DFT results

Within r2SCAN+rVV10, LaI2 (space group I4/mmm) is found to have a current spin polarization (I_maj − I_min)/(I_maj + I_min) of 0.0 %, an rms group velocity of electrons at the Fermi energy of 4.75 10⁵ m/s, a minimum plasma energy ħω_p over all directions of 0.65 eV, a ρ0λ of 39.2 10⁻¹⁶ Ω m², a best-axis resistivity scaling figure of merit ρ0 × λ of 26.9 10⁻¹⁶ Ω m² and a ρλ along the worst axis of 495.6 10⁻¹⁶ Ω m².